When the band of the Ge-Si stretch of SiH3 bonded to Ge (one mode per cell) at the reacting site after the step Si2H6(g) → SiH3* + SiH3* (at neighbouring atoms of two dimers in one row (bare Si and bare Ge)) on otherwise H-covered Si(001)-2×1 (2.4 nm² cell) is calculated with rev-vdW-DF2 (remark: the product may have lower forms; less sure, as it couples to atoms that were held), the harmonic wavenumber is 335 cm-1.
We ran HSE06-D3(BJ)//r²SCAN+rVV10 on the etch step H2O2(g) → H2O (near the surface, with no covalent bond to it) + O (on the site's neighbour Ge and a further Ge), with the surface's Ge-Ge parted (the first reaction of H2O2 near the Si-Ge back bond of (*Ge)(*GeH)(*Si)SiH) on Si0.5Ge0.5(100)-(2×1):H (one H per dimer atom) (near the site: one Ge that starts bonded to Si at 2.40, Ge at 2.43, Ge at 2.45 and Ge at 2.45 Å, 1.22 nm² cell) (remark: a structure isn't fully relaxed; its electronic state is in doubt; its k-points omit Γ, so the gap may be too wide; one random arrangement of the alloy) and found that its calculated gap of the thin slab with its surface states (with the products adsorbed) is 0.40 eV.